DFT results

AlBO2 (No. 59) by HSE06 -> volume 8.4 Å³/atom
YGaO2 (Pmmn) by r2SCAN -> volume 17.8 Å³/atom